Computed values

the aqueous oxidation of the Si-Ge bond of Si(GeH3)(SiH3)(OH)-GeH3 (a cluster model of SiGe) by HO2⁻, 3 further explicit waters, etchant at 1 mol/L, multistep oxidation; ωB97M-V/SMD//B3LYP-D4 (remark: this method missed its lab check; the change with temperature is unreliable; ωB97M-V's barriers for Ge and SiGe are far above those from measured etch rates); Gibbs energy barrier at 80 °C (largest rise from the reactants or any minimum reached first) 33.1 kJ/mol; log10 of the Eyring rate per bond in s⁻¹ (80 °C, 1 mol/L of etchant) 8.0
aqueous oxidation of the Si-H bond of SiH2(CH3)-H (a cluster model of hydrogen-rich SiC or SiCO) by peracetic acid, explicit solvation by 3 extra waters, 1 molar etchant, oxidation in more than one elementary step; ωB97M-V/SMD//B3LYP-D4 (remark: this method missed its lab check; the change with temperature is unreliable); Gibbs energy barrier at 80 °C (largest rise from the reactants or any minimum reached first) 149.9 kJ/mol; log10 of the Eyring rate per bond in s⁻¹ (80 °C, 1 mol/L of etchant) -9.3
the aqueous cleavage of the Si-As bond of SiH2(OH)-AsH2 (a cluster model of arsenic-doped silicon) by F⁻ with NH4⁺, 3 further explicit waters, etchant at 1 mol/L, its parts already together, associative path; ωB97M-V/SMD//B3LYP-D4 (remark: this method missed its lab check; the change with temperature is unreliable); Gibbs energy barrier at 80 °C (largest rise from the reactants or any minimum reached first) 47.4 kJ/mol; log10 of the Eyring rate per bond in s⁻¹ (80 °C, 1 mol/L of preassociated etchant) 5.9
aqueous reaction Ti(OSiH₃)₂(OH)-OSiH₃ + H₃PO₄ (Ti–O cleavage, Ti silicate cluster model), 1 M etchant, 3 more waters treated explicitly, bond from the metal to the incoming group forms first; ωB97M-V/SMD//B3LYP-D4 (remark: this method missed its lab check; the change with temperature is unreliable; rough, as its top isn't a saddle; the metal has fewer neighbors than in many solids, so may react far more easily than its film; the metal may hold too few waters; ωB97M-V's barriers on metals are below measured ones; forms with a further bridge, which can be much lower, were left out); Gibbs energy barrier at 80 °C (largest rise from the reactants or any minimum reached first) 53.0 kJ/mol; log10 of the Eyring rate per bond in s⁻¹ (80 °C, 1 mol/L of etchant) 5.0; Gibbs energy barrier at 160 °C (largest rise from the reactants or any minimum reached first) 62.4 kJ/mol; log10 of the Eyring rate per bond in s⁻¹ (160 °C, 1 mol/L of etchant) 5.4
the aqueous cleavage of the Ge-Ge bond of Ge(GeH3)3-GeH3 (a cluster model of germanium) by HF with H3O⁺, 3 further explicit waters, etchant at 1 mol/L, its parts already together, dissociative path; ωB97M-V/SMD//B3LYP-D4 (remark: this method missed its lab check; the change with temperature is unreliable; ωB97M-V's barriers for Ge and SiGe are far above those from measured etch rates); Gibbs energy barrier at 80 °C (largest rise from the reactants or any minimum reached first) 182.2 kJ/mol; log10 of the Eyring rate per bond in s⁻¹ (80 °C, 1 mol/L of preassociated etchant) -14.1
the aqueous oxidation of the Si-Si bond of SiH2-SiH2 in the ring SiH2(SiH2)5 (a cluster model of amorphous silicon) by peracetic acid, 3 further explicit waters, etchant at 1 mol/L, one-step oxidation; ωB97M-V/SMD//B3LYP-D4 (remark: this method missed its lab check; the change with temperature is unreliable); Gibbs energy barrier at 80 °C (largest rise from the reactants or any minimum reached first) 127.9 kJ/mol; log10 of the Eyring rate per bond in s⁻¹ (80 °C, 1 mol/L of etchant) -6.1
Si–Si bond cleavage in the silicon cluster model SiH₂(OH)-SiH₃ by HF and H₃O⁺ in aqueous solution, 3 more waters included explicitly, 1 mol dm⁻³ etchant with its components already associated, proceeds associatively; ωB97M-V/SMD//B3LYP-D4 (remark: this method missed its lab check; the change with temperature is unreliable); Gibbs energy barrier at 80 °C (largest rise from the reactants or any minimum reached first) 115.1 kJ/mol; log10 of the Eyring rate per bond in s⁻¹ (80 °C, 1 mol/L of preassociated etchant) -4.2
Ge–O bond cleavage in Ge(SiH₃)₃-OH (a cluster model of SiGe) by HF₂⁻ in aqueous solution, plus 3 explicit H2O, etchant conc. 1 M, proceeding associatively; ωB97M-V/SMD//B3LYP-D4 (remark: this method missed its lab check; the change with temperature is unreliable); Gibbs energy barrier at 80 °C (largest rise from the reactants or any minimum reached first) 55.6 kJ/mol; log10 of the Eyring rate per bond in s⁻¹ (80 °C, 1 mol/L of etchant) 4.6